DFT results

| Compound | Case | Functional | Remark | Co 2p3/2 chemical shift referenced to the substrate's own Co 2p3/2 line [eV] |
|---|---|---|---|---|
| bare Co(0001) | surface Co atom (bonded to H and 9 Co, and to Si of the adsorbate; 0.1 Å above the adsorbate-free surface's top heavy atom; one of 3 alike) beside reacted SiH4 (split into SiH3 (on Co) and H (on Co)), coverage 1.19 per nm² | RPBE ΔSCF on r²SCAN+rVV10 geometries | its lab check passed, but had no case like this; other products may be lower; about the mean of a spin-split line | 0.02 |
| pristine CoSi2(111) terminated by a complete Si–Co–Si triple layer | surface Co atom (bonded to 7 Si, and to C of the adsorbate; 0.2 Å below the adsorbate-free surface's top heavy atom; one of 2 alike) beside reacted Co2(CO)8 (split into 2 × C4CoO4 (on Co and Si)), surface coverage 0.91 nm⁻² | PBEsol ΔSCF on r²SCAN+rVV10 geometries | its lab check passed, but had no case like this; other products may be lower | 0.32 |